DFT results

We ran PET-OMat-S (machine-learned potential) on ordered Cd0.5Zn0.5Te in R3m, no. 160 (-2% (0001) biaxial strain) and found that its lowest zone-centre optic mode frequency (negative when imaginary) is 33.86 1/cm.